Computed values

Formula, Space group, Case, Functional, Remark, Result
AlPt, "P2_13, no. 198", "free-standing (100) slab, 0.73 nm thick,, ordered adsorption of 4.2 N atoms per nm² on the upper surface of a film 6 atomic layers thick, both surfaces ending in Al/Pt and cut 0.92 Å above the next Al/Pt layer, current flow at 300 K along the in-plane <100> direction that conducts less", RPBE on rescaled r2SCAN geometries, not checked against measurements, ballistic conductance per width 2.90 G₀/nm; ballistic conductance per cross-sectional area 0.303 ×10¹⁵ S/m²; ratio to the bulk's ballistic conductance per area 1.31; ratio to the bulk's conductivity (at the same constant relaxation time) 0.899; ratio to the clean film's ballistic conductance (along the same crystal direction) 0.620
amorphous Ga-Zn oxide (Ga:Zn = 1:1), -, "Zn atom (bonded to 4 O; 3.16 Å from the defect) at interstitial H (charge -1; as a hydroxyl; nearest metals Zn at 2.2 Å, Zn at 2.3 Å, Zn at 2.4 Å, Zn at 2.5 Å and Zn at 2.8 Å)", LAK on r2SCAN geometries, such values missed their lab check; a learned potential made the glass; metals trap two of the electrons; includes a lasting rearrangement of the glass, quadrupole coupling C_Q of ⁶⁷Zn -32.1 MHz
gas-phase reaction Si(CH3)2(N(CH3)2)2 + Si(NH2)(OSiH3)3 → Si(CH3)2(NH2)(N(CH3)2) + Si(OSiH3)3(N(CH3)2), -, second reactant: a molecular model of an amino group on oxide; surface modeled: silicon oxynitride, r2SCAN-D4//ωB97X-D3(BJ), "not checked against measurements; part of the path wasn't followed, so the barrier may be higher", "transition-state enthalpy at 298 K (relative to the separated reactants, singlet path) 91.6 kJ/mol"
amorphous In-Zn oxide (In:Zn = 2:1), -, "O atom (bonded to 3 In; 3.04 Å from the defect) at an O vacancy holding one H (charge -1; as H on metal; the missing O was bonded to 3 In and 1 Zn; nearest metals In at 1.8 Å, In at 2.3 Å, Zn at 2.7 Å, In at 3.7 Å and In at 3.8 Å)", LAK on r2SCAN geometries, "such values missed their lab check; a learned potential made the glass; it may ionize in a larger cell; metals trap two of the electrons, and in HSE06 such forms are almost never as stable as charge +1", quadrupole coupling C_Q of ¹⁷O 3.96 MHz
"fluorinated α-Al2O3(0001), with 15.3 bridging F per nm², then modified (O replaced by 2 F: 0.7 per nm²)", -, "recoil ejection of O from the surface, T = 0 K, cell area A = 1.37 nm², outward recoil ⊥ surface, O bound to 3 substrate Al atoms, height −4.54 Å relative to the topmost atom", DFT (r2SCAN), -, mean length of its O-Al bonds to the surface (before the kick) 1.81 Å; Bader charge of the kicked O (before the kick) -1.63 e; mean Bader charge of the Al bonded to it (before the kick) 2.51 e
the reaction RuCl2(CO)3* → RuCl(CO)3* + Cl* on Al-terminated RuAl(100) precovered with 3.7 C2H5 per nm², -, 1.07 nm² cell, harmonic transition-state theory on r2SCAN+rVV10//rev-vdW-DF2, "the same calculation in rev-vdW-DF2 missed its lab check on clean surfaces' barriers; the layer rearranges into a higher form than its reference, and a lower one may exist; may be too fast, as any rise to the separated fragments isn't counted", "log10 of the forward rate constant in s⁻¹ (200 °C) 5.7; log10 of the forward rate constant in s⁻¹ (300 °C) 7.0; log10 of the forward rate constant in s⁻¹ (400 °C) 7.8; log10 of the reaction probability per collision from the gas (300 °C, if the layer doesn't block it) 0.0"
amorphous indium-zinc oxide (1:5 In:Zn), -, "O atom (bonded to 1 In and 3 Zn; 3.71 Å from the defect) at interstitial H (charge +1; as a hydroxyl; nearest metals Zn at 2.2 Å, Zn at 2.4 Å, Zn at 2.4 Å, Zn at 2.7 Å and In at 2.7 Å)", HSE06 on r2SCAN geometries, such values missed their lab check; a learned potential made the glass; includes a lasting rearrangement of the glass, quadrupole coupling C_Q of ¹⁷O 2.61 MHz
WO2 adsorbed on the Si-terminated (112) surface of tetragonal WSi2 precovered with Si at 16.9 nm⁻², -, supercell area of 1.24 nm², rev-vdW-DF2, this method missed its lab check on clean surfaces; the surface itself rearranges; an adsorbed state may be short-lived; the layer has a lower arrangement that the search missed, adsorption energy (negative if bound) -4.96 eV